Formula	Space group	Theory	Volume [Å³/atom]
CaAgIn5	P4/mmm	r²SCAN	25.1
C<sub>26</sub>H<sub>30</sub>N<sub>12</sub>O<sub>8</sub>	P-1	r2SCAN+rVV10	8.9
Co<sub>2</sub>AgSe<sub>4</sub>	Fd-3m	r²SCAN	19.1
IrCoYb<sub>2</sub>O<sub>6</sub>	C2/m	r2SCAN+U	11.6